Simulation summary

Formula; Space group; Functional; Calculated band gap [eV]
PbBaBr4; No. 31; HSE; 3.97